First-principles data

| Compound | Space group | System | Method | Density of electronic states g(E) within roughly 0.2 eV on either side of the Fermi level [states/eV per atom] |
|---|---|---|---|---|
| MoPdNi₂Ge₂ | P4mm, No. 99 | [001] axis strained uniaxially by -1.5% | AM05 | 0.845 |